Calculated properties

Task: estimate the r²SCAN+SOC result for Sc-site Hf (next to 7 Ga) in Ga3PdSc4 [Pmm2, orthorhombic] (substitution level 1/16) (remark: doubtful: it includes the strain energy of another functional's geometry).
Answer: substitution energy E_sub 0.47 eV

Q: What does PET-OMat-S (machine-learned potential) give for C-site B (next to 6 Nb) in Al2C2Nb3W [P3m1, trigonal] (substitution level 1/8)?
A: The substitution energy E_sub is 0.30 eV.

Q: What does r²SCAN+D4 give for Bi-site Cd in bismuth oxyselenide (Bi2O2Se) [I4/mmm, tetragonal] (substitution level 1/10)?
A: The substitution energy E_sub is 0.74 eV.

Task: estimate the PET-OMat-S (machine-learned potential) result for Se substituting for P in Pa3P4 [I-43d] (1 in 16).
Answer: substitution energy E_sub 0.06 eV

Task: estimate the HSE result for Fe substituting for Ni (next to 3 Ge and 3 Si) in Pt4Ni4Ge5Si3 [Cm] (1 in 8) (remark: doubtful: it includes the strain energy of another functional's geometry).
Answer: substitution energy E_sub 1.33 eV

Q: What does r²SCAN give for Ta-site Zr in C2SiTa [P-4m2, tetragonal] (substitution level 1/8)?
A: The substitution energy E_sub is -0.49 eV.

Task: estimate the r²SCAN result for Ni-site Cu in NiSi2V2 [C2/m, monoclinic] (substitution level 1/6).
Answer: substitution energy E_sub 1.06 eV

Q: What does mBEEF give for Cr-site Fe in C3Cr2La2 [C2/m, monoclinic] (substitution level 1/8) (remark: doubtful: it includes the strain energy of another functional's geometry)?
A: The substitution energy E_sub is 0.13 eV.

Q: What does PET-OMAD-S (machine-learned potential) give for Ga-site Sb in rock-salt gallium(II) telluride [Fm-3m, cubic] (substitution level 1/16)?
A: The substitution energy E_sub is 0.44 eV.

Task: estimate the rMS-RPBEl result for Ba substituting for Sr in Sr2MgAg [Fm-3m] (1 in 16).
Answer: substitution energy E_sub 0.00 eV

Q: What does r²SCAN give for Na-site K in Au3LiNa2 [P63/mmc, hexagonal] (substitution level 1/12)?
A: The substitution energy E_sub is 0.47 eV.

Task: estimate the r²SCAN+D3(BJ) result for Al-site Cd (12-fold site) in Al8Cu4Zr [C2/m, monoclinic] (substitution level 1/16) (remark: doubtful: it includes the strain energy of another functional's geometry).
Answer: substitution energy E_sub 0.64 eV

Task: estimate the vdW-DF3-opt1 result for Pt-site Pd in Ba2LiO6Pt [Fm-3m, cubic] (substitution level 1/4).
Answer: substitution energy E_sub 1.81 eV

Task: estimate the LDA result for I-site S in gold monoiodide (AuI) [Cmme, orthorhombic] (substitution level 1/16) (remark: doubtful: it includes the strain energy of another functional's geometry).
Answer: substitution energy E_sub 1.18 eV

Task: estimate the PET-MAD-S 1.6 (machine-learned potential) result for P-site As in PPt3Y [Pm, monoclinic] (substitution level 1/6).
Answer: substitution energy E_sub 1.02 eV

Q: What does GGA-PBEsol give for Al-site Bi in B2 AlPd [Pm-3m, cubic] (substitution level 1/16)?
A: The substitution energy E_sub is 2.57 eV.